HSE06 run on gallium vacancy near the interface of HfO2 with the (110) surface of GaAs, 7.1 Å deep in GaAs at the lower interface 2, GaAs(110)/HfO2, 4 As neighbours (remark: one site in one model; a metastable level; the defect moves or rebonds away from this site; this method missed its lab check) finished: trap depth below the conduction band of amorphous HfO2, 0/-1 transition = 2.29 eV